1. isolated neutral Ar–Sr atom pair, lowest potential curve found, separated-atom asymptote set to zero: scalar-relativistic r²SCAN (remark: not checked against measurements) interaction energy ΔE_int at 0.6 Å 740.9 eV, interaction energy ΔE_int at 0.7 Å 467.4 eV, interaction energy ΔE_int at 0.8 Å 309.6 eV, interaction energy ΔE_int at 0.9 Å 208.2 eV, interaction energy ΔE_int at 1 Å 140.2 eV, interaction energy ΔE_int at 1.1 Å 96.60 eV
2. clean (100)-oriented TiN surface, reaction Ru(EtCp)(dmpd) → Ru(dmpd)* + EtCp* (Ru(EtCp)(dmpd) = (2,4-dimethylpentadienyl)(ethylcyclopentadienyl)ruthenium) at a full inhibitor layer of pyridine (bound by pyridine → C5H4N* + ½ H2; 4.5 per nm²), 1.78 nm² supercell: rev-vdW-DF2//r²SCAN+rVV10 (remark: not checked against measurements; from a constrained structure, not a true saddle) transition-state energy relative to the separated reactants 7.43 eV, activation energy from the adsorbed state 7.98 eV, TS energy on the inhibited surface relative to that on the uninhibited surface, each at its best site 6.81 eV
3. In-substituted wurtzite Al0.83Sc0.17N (4.17% cation-site substitution), no applied stress, one quasirandom Al38Sc8In2N48 supercell, lowest-energy route found for polarity inversion of 48 f.u., path unconstrained: r2SCAN meta-GGA (remark: not checked against measurements) polarisation switching barrier 76.0 meV per formula unit
4. cyclo-C(CH2CH3)(O)CHCHCHCH adsorbed on Ir(111): r²SCAN+rVV10//rev-vdW-DF2 (remark: the same calculation in rev-vdW-DF2 missed its lab check) ΔEf (vs. CH4(g), H2O(g), H2(g)) 6.10 eV
5. HfO2 (Pca2₁) doped with Ti at 6.25% of the cation sublattice, (111) thin film, in-plane biaxial strain 0%, one Hf30Ti2O64 quasirandom supercell, homogeneous ferroelectric switching along the polar/spacer layer-exchange path: r²SCAN+rVV10 (remark: not checked against measurements) polarisation switching barrier 74.9 meV per formula unit, energy difference between the reversed and initial states at fixed dopant positions 0.0 meV per formula unit, Psp (half the switching charge along c) 54.0 μC/cm², out-of-plane spontaneous polarization 31.5 μC/cm²
6. bixbyite indium sesquioxide (Ia-3), substitutional beryllium on the indium site, In site type: 6 × O at mean 2.19 Å, spin polarization 2 μB at q = +1 and 1 μB at q = 0: r2SCAN meta-GGA (remark: the same atoms are lower as another defect; this method missed its lab check) donor level (+1/0) above Ev 0.26 eV, donor level (+1/0) below Ec 1.41 eV
7. hydroxylated (-111) surface of monoclinic ZrO2, with 4.5 bridging OH groups per nm², H2O adsorbed on a full inhibitor layer of butanal (bound by butanal + H* → C4H9O*; 3.0 per nm²), 1.33 nm² supercell: r²SCAN+rVV10 (remark: this method missed its lab check on layers' densities and losses) ΔE_ads for the molecularly adsorbed state (negative = stable) -1.32 eV
8. Sc-substituted wurtzite GaN (4.17% cation-site substitution), unstressed, disorder represented by a single Ga46Sc2N48 quasirandom cell: r²SCAN+rVV10 effective coordination number (ECN) of Ga 4.0, mean bond length at Ga sites 1.946 Å, effective coordination number (ECN) of Sc 4.0, mean bond length at Sc sites 2.059 Å, effective coordination number (ECN) of N 4.0, mean bond length at N sites 1.949 Å
9. diamond-cubic germanium, substitutional tin impurity, uncharged: r2SCAN meta-GGA tin–germanium distance for the 4 closest germanium neighbors 2.59 Å, radial force constant kr between Sn and each of its 4 nearest Ge neighbours 7.3 eV/Å²
10. Rh (metallic rhodium) (Fm-3m), strained along the (100) plane normal, no lateral cell relaxation: r2SCAN meta-GGA (remark: run without spin, though a magnetic state lies lower at the highest stress; past the first instability in r2SCAN) true tensile stress at 12% strain 35.3 GPa, true tensile stress at 15% strain 39.3 GPa, true tensile stress at 18% strain 41.4 GPa, true tensile stress at 21% strain 42.3 GPa, true tensile stress at 24% strain 42.4 GPa, true tensile stress at 27% strain 42.1 GPa
11. InAl7N8 (Cm), interstitial W, an ordered alloy: HSE06 hybrid DFT (remark: a lower state may be missing; spin-orbit coupling matters here, and is left out; less sure for a partly filled d or f shell; the host's gap may be too narrow; this method missed its lab check) donor level (+1/0) above Ev 4.18 eV, donor level (+1/0) below Ec 0.37 eV
12. aqueous conversion of [MoO2(C2H3O2)(OH)(H2O)2] (distorted octahedral, singlet, ligand bound by 1 carboxyl O) to [MoO2(C2H3O2)(OH)(H2O)] (octahedral, singlet, ligand bound by 2 carboxyl O), balanced by liquid water; ligand, in any protonation state: acetate: PBE0-D3(BJ)/SMD//B3LYP-D4 with no outer waters (remark: not checked against measurements) Gibbs energy change under standard-state conditions at 25 °C -9.3 kJ/mol
13. α-aluminium oxide (R-3c), native aluminum interstitial, charge -2, spin 1/2, about C3 symmetry, nucleus: Al with 3 O at 1.89 Å, part of the defect and with the most spin: r²SCAN on HSE06 geometries (remark: the state is in doubt; the isotropic part lacks core polarization) a_iso(²⁷Al) 445 MHz, ²⁷Al dipolar hyperfine coupling b (A∥ = a_iso + 2b) 48.7 MHz
14. 4H-SiC (P63mc), Sr on C's site, on the 2a site with 4 Si neighbours at a mean 1.89 Å: r2SCAN meta-GGA (remark: the spin is unsure) m_loc(Sr), q = -1, PAW-sphere projection 0.21 μB
15. initially bare NiSi(010) surface (Pnma, shortest axis b) at an adsorbed Br coverage of 7.1 nm⁻², removal of one surface atom as SiBr4(g), 1.13 nm² surface cell: rev-vdW-DF2//r²SCAN+rVV10 (remark: not checked against measurements; a rebuilt layer, which a real surface needn't reach; an upper bound; the starting surface has a lower form) E_rem, lowest value among the sites found, any ligands sourced from the surface 2.75 eV
16. HfN (hafnium mononitride) (Fm-3m), substitutional gold on the nitrogen site: optB86b-vdW on r²SCAN geometries (remark: not checked against measurements) solution energy of Au relative to bulk Au and N2 7.88 eV